First-principles data

nucleophilic cleavage by F⁻ of the Si–N bond in the Si(OH)F₂-NHSiH₃ cluster model of Si3N4 in aqueous media, 3 further explicit waters, etchant at 1 mol/L, an alternative to the lowest path found, associative path by r2SCAN-D4/SMD//B3LYP-D4 (remark: this method missed its lab check; ωB97M-V's Si-N barriers are far below those from measured etch rates) => Gibbs energy barrier at 25 °C (largest rise from the reactants or any minimum reached first) 51.4 kJ/mol
the gas-phase dissociation CF3CHFCHF2⁺ → CF3CHFCHF + F⁺, parent molecule: 1,1,1,2,3,3-hexafluoropropane by ωB97M-V//ωB97X-D3(BJ) (remark: not checked against measurements) => dissociation energy at 0 K 10.68 eV
tetragonal MoSi₂ (molybdenum disilicide) in I4/mmm, C11b structure, under a constant hydrostatic pressure of 8 GPa, in shear on (110) along [1-11], other stresses relaxed, stress and strain counted from the hydrostatic state by r²SCAN => shortest Si-Si distance (among the unstrained crystal's neighbours, at the highest stress) 2.47 Å, longest Si-Si distance (among the unstrained crystal's neighbours, at the highest stress) 2.94 Å, shortest Mo-Si distance (among the unstrained crystal's neighbours, at the highest stress) 2.5 Å, longest Mo-Si distance (among the unstrained crystal's neighbours, at the highest stress) 2.88 Å
antipolar orthorhombic Pbca Hf₀.₅Zr₀.₅O₂ with a cerium cation fraction of 9.38%, stress-free, one quasi-random Zr15Hf14Ce3O64 cell by HSE06 on r2SCAN+rVV10 geometries (remark: not checked against measurements) => calculated band gap (counting any defect levels) 4.06 eV
the reaction CH3C(CH2)NC* → CH3C(CH)NC* + H* on Ni(111) by harmonic transition-state theory on rev-vdW-DF2 (remark: this method missed its lab check on barriers) => log10 of the forward rate constant in s⁻¹ (200 °C) 9.2, log10 of the forward rate constant in s⁻¹ (300 °C) 10.0, log10 of the forward rate constant in s⁻¹ (400 °C) 10.6, log10 of the backward rate constant in s⁻¹ (300 °C, per site at unit coverages) 7.4
the aqueous conversion of [Hf(C6H5O7)(OH)2(H2O)2]⁻ (capped octahedral, singlet, ligand bound by 1 alcohol O and 2 carboxyl O, protonated at carboxyl O) to [Hf(C6H6O7)(OH)3(H2O)]⁻ (octahedral, singlet, ligand bound by 1 alcohol O and 1 carboxyl O, protonated at carboxyl O ×2), balanced by liquid water; ligand, in any protonation state: citrate by ωB97M-V/SMD//B3LYP-D4 with no outer waters (remark: not checked against measurements) => standard Gibbs energy change at 25 °C 6.5 kJ/mol
monoclinic YAl₃N₄ in Cm, boron on the nitrogen site, an ordered alloy, on the 2a site with 2 Al + 2 Y neighbours at a mean 1.99 Å by HSE => highest stable charge 5 e, lowest stable charge -1 e
non-crystalline In-Ga oxide of metal composition In:Ga = 3:1, O atom (bonded to 3 In; 1.78 Å from the defect) at interstitial H (charge +1; as a hydroxyl; nearest metals In at 2.5 Å, In at 2.6 Å, In at 2.8 Å, In at 2.9 Å and In at 2.9 Å) by HSE06 on r2SCAN geometries (remark: such values missed their lab check; a learned potential made the glass) => quadrupole coupling C_Q of ¹⁷O 3.62 MHz
gaseous Ti(NHMe)4⁺, doublet, cation of: tetrakis(methylamido)titanium by ωB97X-D3(BJ) => Hirshfeld charge on the Ti atom 0.58 e, least positive Hirshfeld charge on one methylamido ligand 0.02 e, most positive Hirshfeld charge on one methylamido ligand 0.35 e, Hirshfeld spin population on the Ti atom -0.05, lowest Hirshfeld spin population on one methylamido ligand 0.02, highest Hirshfeld spin population on one methylamido ligand 0.90
reaction NbH3Cp2(g) + 2 SiCl4(g) + 23/6 H2(g) → NbSi2(s) + CpH(g) + 5/3 CH3CCH(g) + 8 HCl(g) by ωB97M(2) with measured sublimation enthalpies and rev-vdW-DF2's formation energy of the solid (remark: the same calculation in ωB97M-V missed its lab check) => reaction enthalpy at 298 K 7.32 eV
amorphous HfO₂ with 6.7 OH/nm², reaction O-H* + Hf(MeCp)2Me2 → O-Hf(MeCp)2Me* + CH4 (Hf(MeCp)2Me2 = dimethylbis(methylcyclopentadienyl)hafnium) at a full inhibitor layer of (dimethylamino)trimethylsilane (bound by SiMe3(NMe2) + H* → SiC3H9* + C2H7N; 2.5 per nm²), less one molecule per cell,, 1.19 nm² cell, gas at 10 Pa by transition-state theory on ωB97M-V//r2SCAN+rVV10 (remark: not checked against measurements; one patch of a glass that a learned potential made; other bonds change too; with estimated vibrations) => log10 of the reverse rate constant in s⁻¹ (250 °C) -17.8, Arrhenius activation energy of desorption of the gaseous product (250 °C) 0.08 eV, log10 of the rate constant of desorption of the gaseous product in s⁻¹ (250 °C) 12.2
a-InGaZnO₄ (cooling rate 3 K/ps), O atom (bonded to 1 In, 1 Ga and 2 Zn; 2.96 Å from the defect) at an O vacancy holding one H (charge +1; as H on metal; the missing O was bonded to 2 In, 1 Ga and 1 Zn; nearest metals Ga at 1.6 Å, Zn at 2.0 Å, In at 2.2 Å, In at 2.6 Å and Zn at 3.3 Å) by r²SCAN (remark: not checked against measurements; a learned potential made the glass; without the cell's charged background, about 0.2 eV higher per unit of positive charge; with the core hole its sign may differ) => initial-state O 1s binding-energy shift (relative to its element's mean in the defect-free film) -0.03 eV, initial-state O 1s binding-energy shift (relative to the same atom without the defect) 0.10 eV
aqueous-phase HF attack that cleaves the Zr–O bond of the Zr-silicate model cluster Zr(OH)₃-OSi(OH)₃, 3 further explicit waters, etchant at 1 mol/L, a path on which the metal first binds the new group by ωB97M-V/SMD//B3LYP-D4 (remark: this method missed its lab check; includes the metal's uptake of water; the metal may hold too few waters; forms with a further bridge, which can be much lower, were left out) => Gibbs energy of the reactant complex relative to the separated reactants (25 °C) -49.3 kJ/mol, Gibbs energy of the first transition state relative to the separated reactants (Zr-F forms, 25 °C) -13.6 kJ/mol, Gibbs energy of the first intermediate relative to the separated reactants (with the bond whole and a new group other than water on the metal, 25 °C) -83.3 kJ/mol, Gibbs energy of the second transition state relative to the separated reactants (2 H transfers, 25 °C) -31.6 kJ/mol, Gibbs energy of the second intermediate relative to the separated reactants (with the bond whole and a new group other than water on the metal, 25 °C) -42.8 kJ/mol, Gibbs energy of the third transition state relative to the separated reactants (Zr-O breaks, 25 °C) -27.1 kJ/mol
alpha-quartz silica in P3₂21, complex of aluminum on the silicon site and nitrogen on the oxygen site, charge +1, spin 1/2, about C1 symmetry, nucleus: Al with 3 O at 1.66 to 1.95 Å and 1 N at 1.92 Å, part of the defect, 1.92 Å from the atom with the most spin by r2SCAN on HSE06 geometries => quadrupole coupling eQVzz/h of ²⁷Al -17.3 MHz, net spin on the atom (in its Voronoi cell) -0.003 electrons
4H-SiC in P63mc, Au migration by the interstitial mechanism, path: the lowest for long-range travel within one plane, charge +1 by GGA-PBEsol (remark: a rival form or path lies close; not checked against measurements) => lowest principal value of the saddle's elastic dipole less the ground state's orientation average (positive if it expands the crystal) -6.3 eV, middle principal value of the saddle's elastic dipole less the ground state's orientation average (positive if it expands the crystal) 0.1 eV, highest principal value of the saddle's elastic dipole less the ground state's orientation average (positive if it expands the crystal) 17.9 eV
Al(CH₃)₂Cl₂* + CoCl* → Al(CH₃)Cl₂* + Co(CH₃)Cl* on CoAl(110) (Al/Co termination) by r2SCAN+rVV10//rev-vdW-DF2 (remark: the same calculation in rev-vdW-DF2 missed its lab check; a bond is so stretched that an adsorbate may be little more than its pieces; a pose with a barely broken bond is lower; the energy of spin polarization is rev-vdW-DF2's; the program warned about an electronic state; the slab's lower magnetic state isn't used; further bonds break past the saddle) => activation barrier from the separately adsorbed reactants 0.59 eV